Computed values

The reaction Mo(CO)6 → MoC6O6(NH2)* (in which the surface's Si-N bond parts, with what it took from the surface in brackets) at a full inhibitor layer of acetylacetone (enol) (bound by Hacac + NH2* → C5H7O2* + NH3; 3.4 per nm²) on a-Si<sub>3</sub>N<sub>4</sub> surface bearing 4.3 NH<sub>2</sub> groups and 4.3 NH groups per nm² (supercell area 1.16 nm², p<sub>gas</sub> = 10 Pa) was studied in transition-state theory on ωB97M-V//r²SCAN+rVV10 (remark: not checked against measurements; from a constrained structure, not a true saddle; its edge-sharing tetrahedra may be unusually reactive; one patch of a glass that a learned potential made; the slab has a lower form; with estimated vibrations), where its log10 of the rate constant of the reaction from the adsorbed state in s⁻¹ (250 °C) equals -31.0.
Within transition-state theory on rev-vdW-DF2//r²SCAN+rVV10, the reaction [C6H5N]H* + Ru(EtCp)2 → [C6H5N]Ru(EtCp)* + EtCpH (Ru(EtCp)2 = bis(ethylcyclopentadienyl)ruthenium) at a full inhibitor layer of aniline (bound by aniline + OH* → C6H6N* + H2O; 4.2 per nm²), less one molecule per cell, on amorphous HfO2 with 6.7 OH per nm² (1.19 nm² cell, gas at 10 Pa) (remark: not checked against measurements; one patch of a glass that a learned potential made; with estimated vibrations) is found to have a log10 of the rate constant of the reaction from the adsorbed state in s⁻¹ (250 °C) of -14.1.
The reaction HfCp(NMe2)3 → Hf(C5H5)(NMe2)2* + NMe2* (HfCp(NMe2)3 = (cyclopentadienyl)tris(dimethylamido)hafnium) at a full inhibitor layer of 1,3-dimethylimidazol-2-ylidene (bound by IMe → C5H7N2* + ½ H2; 3.4 per nm²) on clean W(110) (supercell area 1.48 nm², p<sub>gas</sub> = 10 Pa) was studied in transition-state theory on rev-vdW-DF2//r²SCAN+rVV10 (remark: not checked against measurements; from a constrained structure, not a true saddle; the inhibitors move aside, over an unknown barrier; with estimated vibrations), where its log10 of the rate constant of the reaction from the adsorbed state in s⁻¹ (250 °C) equals -45.4.
The reaction O-H* + Ru(EtCp)2 → O-Ru(EtCp)* + EtCpH (Ru(EtCp)2 = bis(ethylcyclopentadienyl)ruthenium) at a full inhibitor layer of butyltrihydroxysilane (bound by Si(nBu)(OH)3 + H* → SiC4H11O2* + H2O; 2.8 per nm²) on amorphous SiO<sub>2</sub> with 4.1 OH/nm² (supercell area 1.45 nm², p<sub>gas</sub> = 10 Pa) was studied in transition-state theory on optB88-vdW//r²SCAN+rVV10 (remark: not checked against measurements; from a constrained structure, not a true saddle; one patch of a glass that a learned potential made; the slab has a lower form; with estimated vibrations), where its log10 of the rate constant of the reaction from the adsorbed state in s⁻¹ (250 °C) equals -17.6.
Within transition-state theory on rev-vdW-DF2//r²SCAN+rVV10, the reaction [C2H3O2]* + Ru(cymene)(chd) → [C2H3O2]Ru(cymene)* + chd (Ru(cymene)(chd) = (1,3-cyclohexadiene)(p-cymene)ruthenium) at a full inhibitor layer of acetic acid (bound by AcOH → C2H3O2* + ½ H2; 7.6 per nm²), less one molecule per cell, on clean Ru(0001) (supercell area 1.57 nm², p<sub>gas</sub> = 10 Pa) (remark: not checked against measurements; a spectator ligand has slipped on or left its metal; an unconfirmed saddle; with estimated vibrations) is found to have a log10 of the rate constant of the reaction from the adsorbed state in s⁻¹ (250 °C) of -12.3.
The reaction MoCl5 → MoCl4* + Cl* at a full inhibitor layer of 3-hexyne (bound by hexyne + H* → C6H11*; 2.7 per nm²) on amorphous TiO2 with 4.1 OH per nm² (1.46 nm² cell, gas at 10 Pa) was studied in transition-state theory on optB88-vdW//r²SCAN+rVV10 (remark: not checked against measurements; from a constrained structure, not a true saddle; one patch of a glass that a learned potential made; with estimated vibrations), where its log10 of the rate constant of the reaction from the adsorbed state in s⁻¹ (400 °C) equals 6.5.
The reaction Mo(MeCp)(CO)2(NO) → Mo(CO)2(NO)* + MeCp* (Mo(MeCp)(CO)2(NO) = dicarbonyl(methylcyclopentadienyl)(nitrosyl)molybdenum) on Cu<sub>2</sub>O(100) with 5.6 bridging OH/nm² (model of native copper oxide) (supercell area 1.43 nm², p<sub>gas</sub> = 10 Pa) was studied in transition-state theory on rev-vdW-DF2//r²SCAN+rVV10 (remark: this method missed its lab check on sticking probabilities; with estimated vibrations), where its log10 of the rate constant of the reaction from the adsorbed state in s⁻¹ (250 °C) equals -5.4.
The reaction Mo(MeCp)(CO)2(NO) → C8H6MoNO3* + H* (by C-H scission; Mo(MeCp)(CO)2(NO) = dicarbonyl(methylcyclopentadienyl)(nitrosyl)molybdenum) on bare Pt(111) (1.07 nm² cell, gas at 10 Pa) was studied in transition-state theory on optB88-vdW//r²SCAN+rVV10 (remark: r2SCAN+rVV10 missed its lab check on sticking probabilities; its electronic state is in doubt; with estimated vibrations), where its log10 of the rate constant of the reaction from the adsorbed state in s⁻¹ (250 °C) equals 4.0.
Within transition-state theory on rev-vdW-DF2//r²SCAN+rVV10, the reaction MoO2Cl2 → MoO2Cl* + Cl* at a full inhibitor layer of CF3COOH (bound by CF3COOH → C2O2F3* + ½ H2; 5.6 per nm²) on bare TiN(100) surface (supercell area 1.78 nm², p<sub>gas</sub> = 10 Pa) (remark: not checked against measurements; a higher saddle may lie on the way; its electronic state is in doubt; with estimated vibrations) is found to have a log10 of the rate constant of the reaction from the adsorbed state in s⁻¹ (400 °C) of -13.9.
The reaction Hf(OiPr)4 → Hf(OiPr)3* + OiPr* (Hf(OiPr)4 = tetraisopropoxohafnium) on (0001) surface of wurtzite CoO bearing 5.7 bridging OH groups per square nanometre, representing cobalt native oxide (supercell area 1.40 nm², p<sub>gas</sub> = 10 Pa) was studied in transition-state theory on rev-vdW-DF2//r²SCAN+rVV10 (remark: this method missed its lab check on sticking probabilities; includes a rearrangement of the surface; the saddle may be that of another motion; this method nearly closes the oxide's gap; with estimated vibrations), where its log10 of the rate constant of the reaction from the adsorbed state in s⁻¹ (250 °C) equals 5.2.
The reaction hexyne → C6H10* (in which its C bonds to the surface's O; hexyne = 3-hexyne) on hydroxylated m-ZrO<sub>2</sub>(-111) with 4.5 × 10¹⁴ bridging OH/cm² (supercell area 1.33 nm², p<sub>gas</sub> = 10 Pa) was studied in transition-state theory on ωB97M-V//r²SCAN+rVV10 (remark: r2SCAN+rVV10 missed its lab check on sticking probabilities; with estimated vibrations), where its log10 of the rate constant of the reaction from the adsorbed state in s⁻¹ (250 °C) equals -2.7.
The reaction [C11H19O2]* + Hf(NMe2)4 → NMe2* + [C11H19O2]Hf(NMe2)3* (Hf(NMe2)4 = tetrakis(dimethylamido)hafnium) at a full inhibitor layer of 2,2,6,6-tetramethyl-3,5-heptanedione (enol) (bound by Hthd → C11H19O2* + ½ H2; 1.3 per nm²) on clean Cu(111) (supercell area 1.48 nm², p<sub>gas</sub> = 10 Pa) was studied in transition-state theory on optB88-vdW//r²SCAN+rVV10 (remark: not checked against measurements; an unconfirmed saddle; with estimated vibrations), where its log10 of the rate constant of the reaction from the adsorbed state in s⁻¹ (250 °C) equals 12.5 and its log10 of the forward rate per site in s⁻¹, ignoring the reverse reaction (250 °C) equals 4.1.
Within transition-state theory on HSE06-D3(BJ)//r²SCAN+rVV10, the reaction Si2H6 → SiH2(SiH3)* + H* on amorphous Al<sub>2</sub>O<sub>3</sub> with 7.2 OH/nm² (supercell area 1.11 nm², p<sub>gas</sub> = 10 Pa) (remark: r2SCAN+rVV10 missed its lab check on sticking probabilities; a lower path may exist; includes a surface proton's move; one patch of a glass that a learned potential made; the saddle may be that of another motion; the slab has a lower form; with estimated vibrations) is found to have a log10 of the rate constant of the reaction from the adsorbed state in s⁻¹ (250 °C) of -1.3.
The reaction SiH2(NEt2)2 → C8H21N2Si* + H* (by C-H scission; SiH2(NEt2)2 = bis(diethylamino)silane) at a full inhibitor layer of (dimethylamino)trimethylsilane (bound by SiMe3(NMe2) → SiC5H14N* + ½ H2; 2.0 per nm²) on clean Mo(110) (supercell area 1.54 nm², p<sub>gas</sub> = 10 Pa) was studied in transition-state theory on rev-vdW-DF2//r²SCAN+rVV10 (remark: not checked against measurements; the inhibitors move aside, over an unknown barrier; with estimated vibrations), where its log10 of the rate constant of the reaction from the adsorbed state in s⁻¹ (250 °C) equals 2.8.
The reaction [C4H10O3P]* + Ru(tmm)(CO)3 → [C4H10O3P]Ru(tmm)(CO)2* + CO (Ru(tmm)(CO)3 = tricarbonyl(trimethylenemethane)ruthenium) at a full inhibitor layer of butylphosphonic acid (bound by BuPO3H2 + H* → PC4H10O3* + H2; 5.1 per nm²) on Si(100)-(2×1):H with one H per dimer atom (supercell area 1.18 nm², p<sub>gas</sub> = 10 Pa) was studied in transition-state theory on optB88-vdW//r²SCAN+rVV10 (remark: not checked against measurements; from a constrained structure, not a true saddle; with estimated vibrations), where its log10 of the rate constant of the reaction from the adsorbed state in s⁻¹ (250 °C) equals -43.9.